First-principles data

We ran r²SCAN+rVV10 on Sc5RbTe8 (space group C2/m, #12) (temperature: 300 K) and found that its a-axis κph within one 100 nm crystallite is 0.61 W/(m K), its single-grain lattice thermal conductivity κl (b axis, 100 nm grain) is 1.4 W/(m K) and its c-axis lattice thermal conductivity of a single 100 nm grain is 0.51 W/(m K). When ZnKAs (space group P6_3/mmc, #194) (temperature: 600 K) is calculated with r²SCAN+rVV10, the a-axis κph within one 100 nm crystallite is 2.1 W/(m K), the single-grain lattice thermal conductivity κl (b axis, 100 nm grain) is 2.1 W/(m K) and the c-axis lattice thermal conductivity of a single 100 nm grain is 0.60 W/(m K).